Computed values

| formula | system | theory | remark | result |
|---|---|---|---|---|
| a 4-atom Au cluster on hydroxylated α-Al2O3(0001), with 15.3 bridging OH per nm² | lowest flat-lying form | r²SCAN+rVV10 | the flat form may be barely stable, or a saddle; the flat form isn't level | shortest Au-Au distance within the cluster 2.67 Å; shortest distance to a surface H atom 2.31 Å; net Bader charge on the cluster -0.10 e; net Hirshfeld spin moment on the cluster 0.0 μB; adhesion energy against the free cluster frozen in this shape (positive if bound) 1.66 eV |
| Au ad-cluster of 6 atoms on Rh(111) | minimum-energy surface-parallel geometry | PBEsol | - | shortest Au-Au distance within the cluster 2.74 Å; shortest distance to a surface Rh atom 2.65 Å; net Bader charge on the cluster -0.61 e; net Hirshfeld spin moment on the cluster 0.0 μB; adhesion energy against the free cluster frozen in this shape (positive if bound) 9.47 eV |